Calculated properties

Within HSE06, a (100) film of CoScZr$_{2}$ (~9 Å thick, indexed on the ordered crystal's axes, outermost Co replaced by Ir) is found to have a theoretical band gap of 0.00 eV.
Within HSE06, Sr substituting for In in antiperovskite Sc3InN (Pm-3m) (1 in 8) is found to have a density of states within about 0.4 eV of the Fermi level of 0.495 states/eV per atom.
SeTa$_{2}$ (P4/nmm) was studied in vdW-DF-cx, where its density of states within about 0.4 eV of the Fermi level equals 0.573 states/eV per atom.
Within r²SCAN, CrRu$_{3}$ (Pmmn) is found to have a volume of 13.0 Å³/atom.
Within PBEsol, a neutral Ga vacancy (site 3 of 4) in Ga4AlP2As3 (P1) (30-atom cell, from the pure elements) (remark: doubtful) is found to have a formation energy of 3.71 eV.
Within PBEsol, the (100) surface of Nb$_{5}$Ti (Cmmm) (thickness t = 4.6 Å) is found to have a work function of 4.51 eV.
A neutral Mo-on-W antisite (Mo$_{\mathrm{W}}$) in a sheet of MoSeTe$_{3}$W (relative to the pure elements, supercell of 36 atoms) was studied in PET-OMat-S (machine-learned potential), where its formation energy equals -0.54 eV.
The (10-10) surface of KSrSb (P63/mmc) (5.0 Å film) was studied in SCAN+rVV10, where its work function equals 3.33 eV.
The (110) surface of HgS$_{3}$Zn$_{2}$ (P2$_{1}$) (thickness t = 7.6 Å) was studied in r²SCAN, where its ionization potential equals 6.26 eV.
A (11-20) film of AlCV$_{2}$ (~7 Å thick, indexed on the ordered crystal's axes, outermost Al replaced by In) was studied in HISS, where its density of states within about 0.2 eV of the Fermi level equals 0.292 states/eV per atom.
Within LDA, a sheet of Sn3Se2S4 (P-1) (1 layer) (remark: doubtful) is found to have an electron effective mass of 0.33 m_e.
A neutral Ge vacancy (V$_{\mathrm{Ge}}$) in AsGeSc$_{4}$Te$_{2}$ (P2/m) (supercell size: 32 atoms) was studied in SOGGA11, where its density of states within about 0.4 eV of the Fermi level equals 0.438 states/eV per atom.
Ga substituting for Zn (site 2 of 4) in Mg2Zn4S5Se (Cm) (1 in 12) was studied in r²SCAN (remark: doubtful: the moment doesn't fit the electron count, so bands are partly filled on this k-mesh), where its theoretical widest gap near the Fermi level equals 2.050 eV and its theoretical gap between filled and empty levels equals 0.000 eV.
NbO$_{8}$V$_{3}$ (Pm) was studied in r²SCAN, where its density equals 4.522 g/cm³, its mean distance to the nearest neighbour equals 1.885 Å, its lattice constant a equals 4.866 Å, its lattice constant b equals 2.978 Å, its lattice constant c equals 9.471 Å and its β of the conventional cell equals 90.48 °.
Within HSE06, Hf substituting for Ti in TiW7 (P4/mmm) (1 in 4) is found to have a substitution energy of 0.78 eV.
Within SevenNet-l3i5 (machine-learned potential), In$_{2}$N$_{4}$ScY (P2$_{1}$/m) is found to have a bulk modulus of 161 GPa.
Within optB88-vdW, the (10-10) surface of Au$_{5}$Cu (P-62m) (thickness t = 8.5 Å) (remark: doubtful: it includes the strain energy of another functional's geometry) is found to have a surface energy of 1.22 J/m2.
A neutral Ru vacancy (V$_{\mathrm{Ru}}$) in BIn$_{2}$LaRu$_{2}$ (P4/mmm) (supercell size: 24 atoms) was studied in PBEsol, where its density of states within about 0.4 eV of the Fermi level equals 0.515 states/eV per atom.
N$_{7}$NbTi$_{3}$Zr$_{3}$ (R3m) was studied in r2SCAN+SOC (remark: doubtful: it includes the strain energy of another functional's geometry), where its formation energy equals -1.79 eV/atom.
The (001) surface of NpSi (Cmcm) (thickness t = 13.6 Å) was studied in r²SCAN, where its surface energy equals 1.43 J/m2.
Within SCAN+rVV10, Co$_{11}$Pb$_{3}$Si$_{2}$ (P4/mmm) is found to have a theoretical band gap of 0.00 eV.
Within r2SCAN+D3(BJ), the (100) surface of CuNaTe$_{3}$Zr (Pnma) (thickness t = 14.7 Å) is found to have an electron affinity of 3.50 eV.
AsBiCu$_{6}$S$_{8}$ (F-43m) was studied in LDA (remark: doubtful: it includes the strain energy of another functional's geometry), where its energy of mixing from Cu3AsS4 and Cu3BiS4 in the P-43m structure equals 12.18 meV/atom.
A sheet of Zr₂SSeTe₂ (Pm) (4 layers) was studied in HSE06+D3(BJ) (remark: doubtful), where its theoretical smallest direct gap equals 0.265 eV.